First-principles data

According to r2SCAN+rVV10, Cs6AuI2Br3 in C2/m has a shortest Cs–Br distance of 3.59 Å, a shortest Cs–Au distance of 3.66 Å and a shortest Cs–I distance of 3.77 Å.
According to r2SCAN + spin-orbit coupling, C15 Co2Ti has a spin-only magnetisation of 0.64 T.
According to DFT (r2SCAN), GeSe2SiZr2 in P-4m2 has a CIELAB lightness L* of 72, a CIELAB a* of -2, a CIE 1976 b* coordinate of 0.00 and a chroma in the CIE L*a*b* colour space of 2.
At the r2SCAN+U level, Ba2O6SnV in I4/mmm shows a V 3d orbital occupancy per atom of 2.9, a vanadium 3d band centre (filled states only, valence band top at zero) of -3.39 eV, an O 2p orbital occupancy per atom of 5.1 and an oxygen 2p band centre (filled states only, valence band top at zero) of -2.98 eV.
According to DFT (r2SCAN), HfFeAl in Imma has a density of states at the Fermi level with spin-orbit coupling of 0.54 per eV per atom and a cohesive energy E_c including the spin-orbit interaction of 5.13 eV/atom.
At the DFT (r2SCAN) level, Ga2Mg3Ru in Immm shows a ρλ along the worst axis of 21.0 ×10⁻¹⁶ Ω m².
At the r2SCAN+rVV10 level, C8H9ClN4O in P-1 shows a shortest H–N distance of 1.01 Å, a shortest C–H distance of 1.08 Å, a shortest C–N distance of 1.30 Å, a shortest C–O distance of 1.36 Å, a C–C nearest-neighbor distance of 1.37 Å and a shortest H–Cl distance of 2.01 Å.
At the DFT (r2SCAN) level, Al2NiY in Cmmm shows a real part of the dielectric constant at a wavelength of 633 nm of -4.1 and an imaginary part of the dielectric function at 633 nm of 11.